1. InAu<sub>2</sub>SbBi<sub>2</sub> in R3m: DFT (PBEsol) bulk modulus 73 GPa
2. ZnAs<sub>2</sub>F<sub>12</sub> in P-1, sheet, 1-layer-thick film: rVV10 energy of cleavage 0.2 J/m²
3. IrRh3 in I4/mmm, (100) surface, 3.8 Å film: DFT-LDA near-Fermi-level density of states (DOS, window half-width ≈ 0.2 eV) 2.043 states/eV per atom
4. Mg<sub>2</sub>LaZn<sub>2</sub>Sn<sub>2</sub> in R-3m: MACE-MPA-0 (machine-learned potential) Voigt–Reuss–Hill shear modulus 10.71 GPa, VRH Young's modulus 30.03 GPa, second-order elastic constant C<sub>11</sub> 72.93 GPa, second-order elastic constant C<sub>12</sub> 40.85 GPa, second-order elastic constant C<sub>13</sub> 35.98 GPa, second-order elastic constant C<sub>33</sub> 93.10 GPa
5. CrRh<sub>2</sub> in P-62m, (10-10) surface, slab thickness = 6.1 Å: r2SCAN meta-GGA (remark: doubtful) net magnetic moment μ 0.7 μB/atom
6. Ta<sub>2</sub>WMoSe<sub>8</sub> in P3m1: optB88-vdW near-Fermi-level density of states (DOS, window half-width ≈ 0.4 eV) 0.358 states/eV per atom
7. CaLa<sub>2</sub>Cu<sub>4</sub>Si<sub>4</sub> in Immm, neutral vacancy on the La sublattice, supercell size: 33 atoms, reference: pure elements: DFT-LDA (remark: doubtful: it includes the strain energy of another functional's geometry) energy of formation 4.9 eV
8. alpha-Sr<sub>2</sub>VO<sub>4</sub>, Ga substituting for vanadium, 1-in-5 replacement: r2SCAN meta-GGA substitution energy 2.0 eV